Calculated properties

Ga<sub>6</sub>AlAsSb<sub>6</sub> [R3m, No. 160], neutral interstitial As, 42-atom cell, from the pure elements | GAM (remark: doubtful: it includes the strain energy of another functional's geometry) | energy of formation 2.80 eV
NbMo<sub>2</sub>Pt<sub>4</sub>Al<sub>4</sub> [Cm, No. 8], neutral vacant Pt site (next to 2 Al, 2 Mo, 2 Nb and 6 Pt), 33-atom cell, from the pure elements | r2SCAN+rVV10 (remark: doubtful: it includes the strain energy of another functional's geometry) | energy of formation 2.39 eV
Ga4Al4N7P [Cm], neutral P interstitial, 32-atom cell, from the pure elements | PET-OMat-S (machine-learned potential) | energy of formation 4.77 eV
NbWMo14 [P4/mmm], neutral Mo vacancy (site 4 of 5), 32-atom cell, from the pure elements | DFT-r2SCAN | energy of formation 3.53 eV
In<sub>2</sub>GaAlP<sub>4</sub> [Pc, No. 7], neutral In-on-P antisite (next to 1 Al, 2 Ga and 1 In), 32-atom cell, from the pure elements | r2SCAN+D3(BJ)-ATM | energy of formation 2.88 eV
AgIn<sub>2</sub> [Fm-3m, No. 225], neutral In-on-Ag antisite, 24-atom cell, In-rich | DFT-r2SCAN (remark: doubtful) | energy of formation 0.12 eV
ZrTi7C4 [Pm], neutral C vacancy (site 3 of 3), 36-atom cell, from the pure elements | PET-MAD-S 1.6 (machine-learned potential) | energy of formation 3.29 eV
Ge<sub>4</sub>Si<sub>3</sub> [I-4m2, No. 119], neutral vacant Si site (site 3 of 3), 28-atom cell, Si-rich | DFT-HSE06 (remark: doubtful: it includes the strain energy of another functional's geometry) | energy of formation 3.13 eV
Pt<sub>2</sub>GeSi<sub>2</sub> [P-1, No. 2], neutral vacant Pt site (9-fold site), 30-atom cell, from the pure elements | DFT-HSE06 (remark: doubtful: it includes the strain energy of another functional's geometry) | energy of formation 3.05 eV
TaTi4C5 [I4/m], neutral C vacancy (next to 2 Ta and 4 Ti), 30-atom cell, from the pure elements | PET-OMAD-S (machine-learned potential) | energy of formation 1.08 eV
ordered Sr0.5Ca0.5Y2S4 [R3m], S_i[0], 28-site supercell, all Δμ = 0 relative to the elemental phases | DFT-r2SCAN | energy of formation 0.48 eV
Hf2TiGeO8 [P2/m], neutral O vacancy (next to 1 Hf and 2 Ti), 24-atom cell, from the pure elements | DFT-PBEsol | energy of formation 5.79 eV
CrPt [P4/mmm], neutral Cr vacancy, 32-atom cell, Cr-rich | DFT-PBEsol (remark: not the ground state; doubtful: the cells may be in different spin or electronic states, so their differences needn't come from the stated change) | energy of formation -2.56 eV
K<sub>2</sub>Mn<sub>3</sub>S<sub>4</sub> [P2/c, No. 13], neutral H interstitial, 36-atom cell, from the pure elements | DFT-r2SCAN (remark: not the ground state) | energy of formation 0.60 eV
Zn<sub>7</sub>S<sub>3</sub>Te<sub>4</sub> [Imm2, No. 44], neutral vacant S site (site 2 of 2), 28-atom cell, from the pure elements | DFT-r2SCAN | energy of formation 3.64 eV
Ir<sub>8</sub>Co [I4/mmm, No. 139], neutral vacant Ir site (next to 2 Co and 10 Ir), 27-atom cell, Ir-rich | MACE-MPA-0 (machine-learned potential) | energy of formation 2.13 eV
CaPt<sub>4</sub>P<sub>2</sub> [P4<sub>2</sub>/mnm, No. 136], neutral vacant Pt site, 28-atom cell, from the pure elements | DFT-r2SCAN | energy of formation 0.47 eV
TiSi<sub>2</sub>C<sub>3</sub> [Cm, No. 8], neutral vacant C site (site 4 of 6), 48-atom cell, from the pure elements | DFT-PBEsol | energy of formation 2.61 eV
PdCuSn<sub>4</sub> [Fmmm, No. 69], neutral B interstitial, 24-atom cell, from the pure elements | N12 (remark: doubtful: it includes the strain energy of another functional's geometry) | energy of formation 1.98 eV
Ga3As2Sb [P-4m2], neutral Sb vacancy, 24-atom cell, from the pure elements | PET-MAD-S 1.6 (machine-learned potential) | energy of formation 3.06 eV
AuAg<sub>14</sub>Zn [Amm2, No. 38], neutral vacant Ag site (site 5 of 7), 32-atom cell, from the pure elements | SOGGA (remark: doubtful: it includes the strain energy of another functional's geometry) | energy of formation 1.23 eV
CdHg6ZnS8 [P-42m], neutral Hg vacancy (site 1 of 3), 32-atom cell, from the pure elements | r2SCAN+SOC (remark: doubtful: it includes the strain energy of another functional's geometry) | energy of formation 2.77 eV
Ti3TaAl4 [C2/m], neutral Ti-on-Al antisite (site 2 of 2), 32-atom cell, from the pure elements | optB88-vdW (remark: doubtful: it includes the strain energy of another functional's geometry) | energy of formation 0.76 eV
K8Na3Tl13 [R-3m], neutral K vacancy (12-fold site), 24-atom cell, from the pure elements | DFT-r2SCAN | energy of formation 0.83 eV